Calculated properties

1. rutile GeO2 (P42/mnm), In on Ge's site, charge -1: DFT-r2SCAN nearest-neighbor In–O distance (6 O atoms) 2.07 Å, stretching force constant between indium and each of its 6 nearest oxygen atoms 10.4 eV/Å²
2. rutile SnO2 (P42/mnm), In on Sn's site, charge -1: DFT-r2SCAN nearest-neighbor In–O distance (2 O atoms) 2.12 Å, stretching force constant between indium and each of its 2 nearest oxygen atoms 6.7 eV/Å², 3rd to 6th shortest In–O interatomic distance 2.15 Å, radial force constant per pair for the 3rd to 6th shortest In–O distances 5.8 eV/Å²
3. monoclinic hafnium oxide, point defect In_{Hf}, charge -1: DFT-HSE06 nearest-neighbor In–O distance 2.09 Å, bond-stretching force constant k between In and its nearest O neighbor 7.4 eV/Å², separation of indium from its 2nd nearest neighbouring oxygen atom 2.11 Å, k_stretch(In–O) for the 2nd closest O atom to In 6.4 eV/Å², d(In–O) for the 3rd nearest O atom 2.17 Å, k_stretch(In–O) for the 3rd nearest O 4.3 eV/Å²